{"formula": "orthorhombic K₂P₄O₁₁", "sg": "Pba2", "xc": "r²SCAN", "formation energy from the elements [eV per atom]": -2.31}
{"formula": "rhombohedral calcium ytterbium oxide CaYbO₂", "sg": "R3̄m", "xc": "PBE0", "V/N [Å^3/atom]": 14.2}
{"formula": "tetragonal YBi₂O₄I", "sg": "P4/mmm", "xc": "r²SCAN", "modulus of rigidity [GPa]": 42, "E [GPa]": 105}
{"formula": "hexagonal TiCuGa intermetallic", "sg": "P6₃/mmc", "xc": "r²SCAN", "maximum local magnetic moment [μ_B]": 0.54, "saturation magnetisation μ_0M_s [T]": 0.00, "modulus of the electron spin polarization P(E_F) [%]": 0.0, "min(E_non-FM) − E_FM [meV per magnetic atom]": -6}
{"formula": "CuNiS4", "sg": "P2/m", "xc": "GGA-PBE", "V/N [Å^3/atom]": 15.9}
{"formula": "monoclinic sodium tantalum chloride Na₂Ta₃Cl₉", "sg": "C2/m", "xc": "r²SCAN", "ε_∞ (r2SCAN)": 4.02}
{"formula": "trigonal K₄Te₂(CO₃)", "sg": "P3̄m1", "xc": "HSE", "computed smallest direct gap [eV]": 1.88}
{"formula": "hexagonal calcium zinc oxysulfide (CaZnOS)", "sg": "P6₃mc", "xc": "an optimally tuned hybrid with spin-orbit coupling", "computed band-gap energy [eV]": 4.92, "measured": "band gap 3.7 eV (hexagonal)"}
{"formula": "Ni2In5Sn", "sg": "P-4m2", "xc": "r²SCAN", "net magnetic moment μ [μB per atom]": 0.00}
{"formula": "hexagonal lithium vanadium iodide LiVI₃", "sg": "P6₃22", "xc": "r2SCAN+U+rVV10", "V/N [Å^3/atom]": 30.3}
{"formula": "orthorhombic ordered SmMg₃.₂₅Cd₀.₇₅Ni", "sg": "Cmmm", "xc": "r²SCAN", "formation energy from the elements [eV per atom]": -0.18}
{"formula": "Ta2BSe2", "sg": "P-3m1", "xc": "r2SCAN+rVV10", "net magnetic moment μ [μB per atom]": 0.00}
{"formula": "Cs4Pb2Sn7", "sg": "Imm2", "xc": "r²SCAN", "volumetric mass density [g/cm3]": 4.87, "decomposition energy ΔE_d (compound minus competing phases) [meV atom⁻¹]": 0, "atomization energy per atom [eV per atom]": 2.70}
{"formula": "Hg2CdO2(SO4)", "sg": "P-1", "xc": "r²SCAN", "net magnetic moment μ [μB per atom]": 0.00}
{"formula": "tetragonal KRhZn₄ intermetallic", "sg": "P4/mmm", "xc": "r²SCAN", "formation energy from the elements [eV per atom]": 0.01}
{"formula": "CoPt3Sn2Se12", "sg": "P2", "xc": "r2SCAN+rVV10", "Se p contribution to the DOS at the Fermi level [%]": 83}
{"formula": "triclinic FeThI₅Br", "sg": "P1̄", "xc": "r2SCAN+U", "V/N [Å^3/atom]": 46.9}
{"formula": "RbAuBr3", "sg": "C2/m", "xc": "r2SCAN+rVV10", "computed band-gap energy [eV]": 0.42}
{"formula": "triclinic rubidium bismuth bromide Rb₃Bi₂Br₉", "sg": "P1", "xc": "r²SCAN", "V/N [Å^3/atom]": 42.3}
{"formula": "Sr2ZrCl8", "sg": "P-1", "xc": "r2SCAN+rVV10", "V/N [Å^3/atom]": 28.1}
{"formula": "MoSbTe2", "sg": "P-3m1", "xc": "r2SCAN+D4", "net magnetic moment μ [μB per atom]": 0.00}
{"formula": "monoclinic IrSbP", "sg": "P2₁/c", "xc": "HSE06 with spin-orbit coupling", "computed band-gap energy [eV]": 1.43}
{"formula": "orthorhombic TlTaB₂O₆", "sg": "Pmn2₁", "xc": "r²SCAN", "volumetric mass density [g/cm3]": 6.01, "decomposition energy ΔE_d (compound minus competing phases) [meV atom⁻¹]": 1, "atomization energy per atom [eV per atom]": 6.50}
{"formula": "monoclinic iron(III) chloride (FeCl₃)", "sg": "Cm", "xc": "r²SCAN", "maximum local magnetic moment [μ_B]": 3.79, "saturation magnetisation μ_0M_s [T]": 0.00, "min(E_non-FM) − E_FM [meV per magnetic atom]": -7, "measured": "FeCl3 (R-3): ordered moment 4.3 μB (for Fe, 4.2 K)"}
{"formula": "orthorhombic cesium lithium nickel oxide Cs₄LiNi₃O₈", "sg": "Amm2", "xc": "r²SCAN", "remark": "the magnetic order is undecided", "net magnetic moment μ [μB per atom]": 0.00}
{"formula": "orthorhombic CsLiGeF₆", "sg": "Imma", "xc": "r²SCAN", "V/N [Å^3/atom]": 14.8}
{"formula": "PbS", "sg": "R3", "xc": "r2SCAN+rVV10", "volumetric mass density [g/cm3]": 6.79, "decomposition energy ΔE_d (compound minus competing phases) [meV atom⁻¹]": 169, "atomization energy per atom [eV per atom]": 3.59, "measured": "PbS (Fm-3m): cohesive energy 137 kcal/mol; PbS (galena, Fm-3m): density 7.6 g/cm³"}
{"formula": "hexagonal sodium calcium aluminum fluoride NaCaAlF₆", "sg": "P6̄c2", "xc": "r²SCAN", "formation energy from the elements [eV per atom]": -3.79}
{"formula": "rhombohedral lithium iron sulfide LiFe₅S₈", "sg": "R3̄m", "xc": "r²SCAN", "net magnetic moment μ [μB per atom]": 0.34}
{"formula": "eldfellite (sodium ferric sulfate)", "xc": "r2SCAN+U", "maximum local magnetic moment [μ_B]": 4.03, "saturation magnetisation μ_0M_s [T]": 0.00, "min(E_non-FM) − E_FM [meV per magnetic atom]": -10}
{"formula": "InSn2I4Cl", "sg": "Fmm2", "xc": "r2SCAN+rVV10", "computed band-gap energy [eV]": 1.52}
{"formula": "tetragonal Re₂Ga intermetallic", "sg": "I4/mmm", "xc": "GGA-PBE", "formation energy from the elements [eV per atom]": 0.01}